DFT results

compound, case, functional, remark, result
O_i point defect near the interface of a-HfO2 on a-InGaZnO4, "6.1 Å into the amorphous InGaZnO4 from interface 1, bonded to 1 In + 1 O + 1 Zn at charge 0, bonded to 3 Ga + 1 In at charge -2", HISS, one site in one model; a metastable level in HSE06; the glass itself may hold the carrier; the same calculation in HSE06 missed its lab check, "trap energy ET − EV for the 0/-1 transition, with respect to the a-InGaZnO4 valence band 3.29 eV"
N_O near the a-SiO2/a-InGaZnO4 interface, "6.5 Å into the amorphous InGaZnO4 from interface 1, at a site bonded to 1 Ga + 1 In + 1 Zn", HISS, one site in one model; the glass itself may hold the carrier; includes a wider rearrangement of the stack; not converged with the cell's size; an unsure charge correction; the same calculation in HSE06 missed its lab check, "trap energy ET − EV for the +4/-1 transition, with respect to the a-InGaZnO4 valence band 2.85 eV"
O-site C with added H close to the a-Al2O3/a-InGaZnO4 interface, 1.2 Å into the amorphous InGaZnO4 from interface 1, HISS, one site in one model; one charge is only metastable; the glass itself may hold the carrier; the passivant doesn't stay bonded at the defect; includes a wider rearrangement of the stack; an unsure charge correction; its depth differs with its charge; the same calculation in HSE06 missed its lab check, "trap energy ET − EV for the +7/+6 transition, with respect to the a-InGaZnO4 valence band 3.95 eV"